DFT results

| compound | space group | method | result |
|---|---|---|---|
| hexagonal Si3 Y5 | P63/mcm | r2SCAN meta-GGA | r2SCAN square-wire resistivity ρ (w = 8 nm, T = 300 K, any SOC correction included) 171.0 uOhm cm; τ_Drude (300 K, r2SCAN, SOC-corrected where applicable) 12.9 fs; electrical resistivity due to phonon scattering at 77 K in the Ziman approximation, using r2SCAN with any correction for spin-orbit interaction 22.72 uOhm cm; r²SCAN intraband plasma frequency with spin-orbit coupling correction, if any 1.70 eV; relative increase in electron-phonon resistivity with temperature at 300 K in r²SCAN (spin-orbit correction included, if any) 0.360 % per K; resistivity anisotropy ρ_max/ρ_min (r2SCAN, with any spin-orbit correction) 1.09 |
| tetragonal Co2 Fe4 S2 Sb5 Sr2 Ta5 | I-4m2 | r2SCAN meta-GGA | ΔHf -0.5 eV/atom |